Within r2SCANh, Fe4Mo3O14 (iron molybdenum oxide) in I-42m, no. 121 (remark: the magnetic order is undecided) is found to have a largest local moment of 3.89 μ_B, a magnetisation μ_0M of 0.00 T and a min(E_non-FM) − E_FM of -151 meV per magnetic atom.

V7Mn8Si in R3m was studied in r2SCAN, where its largest local moment equals 3.54 μ_B, its magnetisation μ_0M equals 0.01 T and its unsigned degree of spin polarisation at E_F equals 24 %.

Sc4MoN4 (scandium molybdenum nitride) in P4/nmm, no. 129 was studied in r2SCAN (remark: the magnetic order is undecided), where its largest local moment equals 0.17 μ_B, its magnetisation μ_0M equals 0.00 T, its unsigned degree of spin polarisation at E_F equals 0.00 % and its min(E_non-FM) − E_FM equals -2 meV per magnetic atom.

Within r2SCAN, Lu2RuO5 (lutetium ruthenium oxide) in P4_2/m, no. 84 (remark: the magnetic order is undecided) is found to have a largest local moment of 0.56 μ_B, a magnetisation μ_0M of 0.12 T and a min(E_non-FM) − E_FM of 0.0 meV per magnetic atom.

Within r2SCAN, the Li-Mg-Co-Sn compound LiMgCo3Sn3 in C2/m, no. 12 is found to have a largest local moment of 1.62 μ_B, a magnetisation μ_0M of 0.34 T, an unsigned degree of spin polarisation at E_F of 17 % and a min(E_non-FM) − E_FM of 4.8 meV per magnetic atom.

CuHgO(SO4) in C2/c was studied in r2SCAN, where its largest local moment equals 0.64 μ_B, its magnetisation μ_0M equals 0.00 T and its min(E_non-FM) − E_FM equals -51.4 meV per magnetic atom.

ZrMnAs2 (zirconium manganese arsenide) in P-3m1, no. 164 was studied in r2SCAN, where its largest local moment equals 3.95 μ_B, its magnetisation μ_0M equals 0.00 T, its unsigned degree of spin polarisation at E_F equals 0.00 % and its min(E_non-FM) − E_FM equals -17 meV per magnetic atom.

Within r2SCAN, BaMnTaN3 (barium manganese tantalum nitride) in P2_1/c, no. 14 is found to have a largest local moment of 3.66 μ_B, a magnetisation μ_0M of 0.00 T and a min(E_non-FM) − E_FM of -126 meV per magnetic atom.

Within r2SCAN+rVV10, Fe3Sb2 (iron antimonide) in P6_3/mmc, no. 194 is found to have a largest local moment of 2.75 μ_B, a magnetisation μ_0M of 1.11 T, an unsigned degree of spin polarisation at E_F of 63 % and a min(E_non-FM) − E_FM of 18 meV per magnetic atom.

Within r2SCAN, InRhVO6 in P-1 (remark: the magnetic order is undecided) is found to have a largest local moment of 0.47 μ_B, a magnetisation μ_0M of 0.00 T and a min(E_non-FM) − E_FM of 0.0 meV per magnetic atom.

CaCoCrWSe6 in P1 was studied in r2SCAN (remark: the magnetic order is undecided), where its largest local moment equals 2.97 μ_B, its magnetisation μ_0M equals 0.09 T, its unsigned degree of spin polarisation at E_F equals 39 % and its min(E_non-FM) − E_FM equals -11 meV per magnetic atom.

As measured, CrTe (P63/mmc) has an ordered moment of 2.45 μB (NiAs type, for Cr) and a saturation magnetisation of 0.31 T (NiAs type, 293 K). Within r2SCAN, NiAs-type CrTe is found to have a largest local moment of 3.86 μ_B, a magnetisation μ_0M of 0.98 T, an unsigned degree of spin polarisation at E_F of 100 % and a min(E_non-FM) − E_FM of 89 meV per magnetic atom.

Within r2SCAN+U, NaMoO2 (sodium molybdenum oxide) in R-3m, no. 166 is found to have a largest local moment of 1.76 μ_B, a magnetisation μ_0M of 0.00 T and a min(E_non-FM) − E_FM of -121 meV per magnetic atom.

Within r2SCAN+U, WO2 (tungsten oxide) in Pbcn, no. 60 is found to have a largest local moment of 0.89 μ_B, a magnetisation μ_0M of 0.00 T and a min(E_non-FM) − E_FM of -26 meV per magnetic atom.

Within r2SCAN, the W-Co-Ni compound WCoNi2 in Pmmn, no. 59 is found to have a largest local moment of 1.34 μ_B, a magnetisation μ_0M of 0.00 T, an unsigned degree of spin polarisation at E_F of 0.00 % and a min(E_non-FM) − E_FM of -71 meV per magnetic atom.

BaFeZnP2 (barium iron zinc phosphide) in P4/nmm, no. 129 was studied in r2SCAN, where its largest local moment equals 2.58 μ_B, its magnetisation μ_0M equals 0.00 T, its unsigned degree of spin polarisation at E_F equals 0.00 % and its min(E_non-FM) − E_FM equals -299 meV per magnetic atom.